Compound; Space group; Method; Bulk modulus K [GPa]
SbAs; P213; r²SCAN; 26
AcBi2; C2/m; r2SCAN+rVV10; 49